Calculated properties

According to r2SCAN+rVV10, a sheet of WSSe in P-3m1 (4 layers) has an ionization energy of 4.66 eV.
According to PBEsol, a (11-20)-oriented BeS2Zn surface in R3m (slab thickness = 3.6 Å) has an ionization energy of 6.54 eV.
At the PBE level, a (100)-oriented As3GaIn2 surface in I-4m2 (slab thickness = 8.4 Å) shows an ionization energy of 4.84 eV.
According to PBE, the (100) surface of Ga2Al3P2As3 in Imm2 (8.0 Å film) has an ionization energy of 5.35 eV.